Simulation summary

crystal	system	theory	remark	result
α-cristobalite SiO2(101) with 2.4 OSiMe3 and 2.4 OH per nm²	surface Si atom (bonded to O and 2 C, and to O of the adsorbate; 1.2 Å below the adsorbate-free surface's top heavy atom) beside reacted butanal (turned into C5H11O (with CH3 from the slab, on Si)), coverage 0.61 per nm²	r2SCAN ΔSCF on r2SCAN+rVV10 geometries	its lab check passed, but had no case like this; one of several forms of this termination; other products may be lower	Si 2p3/2 binding energy (referenced to the vacuum level of the adsorbate-free surface, calibrated to one measured line) 106.25 eV; Si 2p3/2 binding energy shift relative to the substrate peak -1.60 eV; Si 2p3/2 initial-state shift vs. the substrate line -1.40 eV; final-state (screening) contribution to the Si 2p3/2 binding energy shift from the substrate line -0.20 eV
Si(100)-(2×1):H with H–Si–Si–H dimers	surface Si atom (bonded to 3 Si, and to Ir of the adsorbate; 0.2 Å above the adsorbate-free surface's top heavy atom) beside the adsorbed product of the step Si-H* + Ir(acac)3 → Si-Ir(acac)2* + Hacac, coverage 0.85 per nm²	PBEsol ΔSCF on r2SCAN+rVV10 geometries	its lab check passed, but had no case like this; the product may have lower forms	Si 2p3/2 binding energy (referenced to the vacuum level of the adsorbate-free surface, calibrated to one measured line) 104.41 eV; Si 2p3/2 binding energy shift relative to the substrate peak 0.42 eV